1. CsTlThTe3 [P21/m]: r²SCAN+rVV10 thorium 5f occupation number per atom 0.6, occupied Th 5f band center relative to the valence band maximum -1.31 eV, tellurium 5s occupation number per atom 1.7, occupied Te 5s band center relative to the valence band maximum -10.34 eV, tellurium 5p occupation number per atom 4.5, occupied Te 5p band center relative to the valence band maximum -1.83 eV
2. C$_{26}$H$_{20}$Mn$_{2}$N$_{4}$O$_{12}$P$_{2}$ [#2]: r²SCAN+rVV10 nitrogen 2p occupation number per atom 3.3, occupied N 2p band center relative to the valence band maximum -5.33 eV, hydrogen 1s occupation number per atom 0.6, occupied H 1s band center relative to the valence band maximum -7.20 eV, manganese 3d occupation number per atom 5.2, occupied Mn 3d band center relative to the valence band maximum -1.74 eV
3. PaLaN$_{2}$Te [#107]: DFT-r2SCAN lanthanum 5d occupation number per atom 1.6, occupied La 5d band center relative to the valence band maximum -2.76 eV, lanthanum 4f occupation number per atom 0.2, occupied La 4f band center relative to the valence band maximum -1.75 eV, protactinium 6d occupation number per atom 2.2, occupied Pa 6d band center relative to the valence band maximum -3.40 eV
4. double perovskite RuLa$_{2}$LiO$_{6}$: DFT-r2SCAN lanthanum 5d occupation number per atom 1.1, occupied La 5d band center relative to the valence band maximum -3.17 eV, lanthanum 4f occupation number per atom 0.2, occupied La 4f band center relative to the valence band maximum -2.21 eV, ruthenium 4d occupation number per atom 5.5, occupied Ru 4d band center relative to the valence band maximum -4.20 eV
5. InCuPt$_{6}$ [#123]: DFT-r2SCAN platinum 5d occupation number per atom 9.0, mean energy of the filled platinum 5d states measured from the Fermi level -3.32 eV, copper 3d occupation number per atom 9.7, mean energy of the filled copper 3d states measured from the Fermi level -2.32 eV, indium 5s occupation number per atom 1.1, mean energy of the filled indium 5s states measured from the Fermi level -7.10 eV
6. NbInOCl$_{4}$ [#5]: r²SCAN+rVV10 indium 5s occupation number per atom 1.9, occupied In 5s band center relative to the valence band maximum -1.92 eV, indium 5p occupation number per atom 0.6, occupied In 5p band center relative to the valence band maximum -3.28 eV, niobium 4d occupation number per atom 2.8, occupied Nb 4d band center relative to the valence band maximum -4.38 eV
7. Zn$_{4}$Pt$_{4}$Mg$_{5}$ [#87]: DFT-r2SCAN platinum 5d occupation number per atom 9.5, mean energy of the filled platinum 5d states measured from the Fermi level -3.41 eV, zinc 3d occupation number per atom 10, mean energy of the filled zinc 3d states measured from the Fermi level -7.59 eV
8. C18H10Cl8CuF4N2S2 [P-1]: r²SCAN+rVV10 fluorine 2p occupation number per atom 5.2, occupied F 2p band center relative to the valence band maximum -6.71 eV
9. AmOS [#64]: DFT-r2SCAN americium 6d occupation number per atom 1.4, occupied Am 6d band center relative to the valence band maximum -4.06 eV, americium 5f occupation number per atom 6.3, occupied Am 5f band center relative to the valence band maximum -0.73 eV, oxygen 2p occupation number per atom 4.7, occupied O 2p band center relative to the valence band maximum -3.73 eV
10. Fe$_{3}$Ba$_{5}$F$_{19}$ [#87]: r²SCAN+U barium 5p occupation number per atom 5.9, occupied Ba 5p band center relative to the valence band maximum -9.12 eV, iron 3d occupation number per atom 5.5, occupied Fe 3d band center relative to the valence band maximum -5.08 eV, fluorine 2p occupation number per atom 5.8, occupied F 2p band center relative to the valence band maximum -2.02 eV
11. PaCe$_{3}$Tl$_{3}$S$_{8}$ [#166]: r²SCAN+rVV10 thallium 6s occupation number per atom 1.9, occupied Tl 6s band center relative to the valence band maximum -5.45 eV, thallium 6p occupation number per atom 0.8, cerium 5d occupation number per atom 1.7, cerium 4f occupation number per atom 1.2, occupied Ce 4f band center relative to the valence band maximum -0.56 eV
12. Au$_{6}$Cu$_{5}$Ti [#71]: DFT-r2SCAN titanium 3d occupation number per atom 2.9, mean energy of the filled titanium 3d states measured from the Fermi level -2.52 eV, copper 3d occupation number per atom 9.8, mean energy of the filled copper 3d states measured from the Fermi level -2.63 eV, gold 5d occupation number per atom 9.7, mean energy of the filled gold 5d states measured from the Fermi level -5.01 eV